PBEsol gives Mo_Cr (site 2 of 4) in Cr8 Ga1 Ta3 (space group P3m1, no. 156) (1-in-24 replacement) a substitution energy E_sub of 0.37 eV.

PBEsol gives Fe_Pb in plattnerite (plumbic oxide) (1-in-8 replacement) a substitution energy E_sub of -0.10 eV.

HSE06 predicts that Bi_Y in scheelite-type yttrium vanadate (1-in-4 replacement) has a substitution energy E_sub of 7.09 eV.

r2SCAN gives Ge_Al in Al1 C1 Nb1 Zr1 (space group P63mc, no. 186) (1-in-8 replacement) a substitution energy E_sub of -0.25 eV.